First-principles data

r2SCAN+rVV10 run on monolayer Ga2Se3 in the α-In2Se3 structure, relaxed from a polar start, fourfold metal below and sixfold above (remark: not checked against measurements) finished: valence band maximum relative to the vacuum above (at 0.32 of the way from Γ to M) = -6.367 eV, conduction band minimum relative to the vacuum above (at Γ) = -4.901 eV
transition-state theory on rev-vdW-DF2//r2SCAN+rVV10 run on amorphous Si3N4 with 4.3 NH2 and 4.3 NH per nm², reaction Mo(CO)6 → MoC6O6(NH2)* (in which the surface's Si-N bond parts, with what it took from the surface in brackets) at a full inhibitor layer of butylamine (bound by BuNH2 → C4H11N*; 1.7 per nm²), 1.16 nm² cell, gas at 10 Pa (remark: not checked against measurements; its edge-sharing tetrahedra may be unusually reactive; one patch of a glass that a learned potential made; the product can fall back, so it assumes a further step that takes 1 s; the slab has a lower form; with estimated vibrations) finished: log10 of the net rate per site in s⁻¹, ignoring competing reactions (150 °C) = -10.8, log10 of the net rate per site in s⁻¹, ignoring competing reactions (250 °C) = -9.4, log10 of the net rate per site in s⁻¹, ignoring competing reactions (350 °C) = -9.6
ωB97M-V//ωB97X-D3(BJ) run on gaseous IrF4, name: iridium tetrafluoride (remark: a ground state's spin is unsure) finished: change in the cation's energy on relaxing from the neutral's geometry = -0.24 eV
DFT-r2SCAN run on MgO (space group Fm-3m), Hf on Mg's site, charge +2, atom: O with 1 Hf at 2.08 Å and 5 Mg at 2.17 Å, 2.1 Å from the defect finished: Bader charge of O (ground state) = -1.56 e, change in the Bader charge of O (from the perfect crystal) = 0.11 e
DD-PBE0 run on N on O's site in amorphous InGaZnO4 of low density (5.53 g/cm³), at an O site originally bonded to Ga at 1.90 Å, In at 2.25 Å, In at 2.25 Å, In at 2.32 Å (remark: a learned potential made the glass; not checked against measurements, and a related check on crystals missed; a single hole may be bound too weakly; one site in one model) finished: transition level below conduction band (+1/0) = 1.09 eV, transition level below conduction band (0/-1) = 1.33 eV, transition level above valence band (+1/0) = 2.55 eV, transition level above valence band (0/-1) = 2.31 eV
LAK on r2SCAN geometries run on amorphous phase of In-Ga-Zn-O with 2:1:1 cation stoichiometry, In atom (bonded to 5 O; 2.99 Å from the defect) at interstitial H (charge -1; as a hydroxyl; nearest metals Zn at 2.4 Å, Zn at 2.5 Å, In at 2.6 Å, In at 2.8 Å and In at 3.0 Å) (remark: such values missed their lab check, which had only other elements; a learned potential made the glass; metals trap two of the electrons, and in HSE06 such forms are almost never as stable as charge +1) finished: quadrupole coupling C_Q of ¹¹⁵In = -118 MHz
r2SCAN+rVV10//rev-vdW-DF2 run on Rh(CH2CHCCH2)(ads) on Rh(111) (remark: the same calculation in rev-vdW-DF2 missed its lab check; the slab's lower magnetic state isn't used) finished: formation energy (against Rh(s), CH4(g) and H2(g)) = 4.56 eV
r2SCAN+rVV10 on rescaled PBEsol geometries run on MoSi2, (4 3 -3) face, C11b structure, unreconstructed, vicinal to (110) (remark: not checked against measurements) finished: surface energy = 2.74 J/m²
B3LYP-D4/C-PCM run on the aqueous cleavage of the Ga-O bond of Ga(OH)2(H2O)-OSn(OH)3 (a cluster model of an oxide of In, Ga, Zn or Sn, such as IGZO or ITO) by H2O2 (keeping its O-O bond), 3 further explicit waters, etchant at 1 mol/L, a path on which the metal first binds the new group (remark: this method missed its lab check; the metal has fewer neighbors than in many solids, so may react far more easily than its film; the metal may hold too few waters; ωB97M-V's barriers on metals are below measured ones; forms with a further bridge, which can be much lower, were left out) finished: Gibbs energy rise at 25 °C (between the two points that set ωB97M-V's barrier) = 60.4 kJ/mol
r2SCAN with HSE06 band edges run on wurtzite AlN, Ti_Al (remark: less sure for a partly filled d or f shell; the host's gap may be too narrow; this method missed its lab check) finished: transition level above valence band (+1/0) = 3.88 eV, transition level below conduction band (+1/0) = 1.72 eV, transition level above valence band (0/-1) = 5.00 eV, transition level below conduction band (0/-1) = 0.60 eV
r2SCAN+rVV10//rev-vdW-DF2 run on the reaction Co(CH2CHCH)* → Co* + CH2CHCH* on Co/Si-terminated CoSi(100) (remark: the same calculation in rev-vdW-DF2 missed its lab check; the energy of spin polarization is rev-vdW-DF2's; may be too high, as its change with spin is borrowed; the slab's lower magnetic state isn't used) finished: activation barrier from the adsorbed reactant = 1.61 eV
ωB97M-V//PBE0-D3(BJ) run on gas-phase reaction [Ti(SH)4]2 → 2 Ti(SH)4 (remark: not checked against measurements) finished: dissociation enthalpy at 298 K = 83.9 kJ/mol, Gibbs energy of reaction at 298 K and 1 bar = 16 kJ/mol, Gibbs energy of reaction at 500 K and 1 bar = -31 kJ/mol, Gibbs energy of reaction at 700 K and 1 bar = -76 kJ/mol